Simulation summary

BeZnS2 [P-4m2] by HSE06 hybrid DFT → calculated smallest direct gap 4.218 eV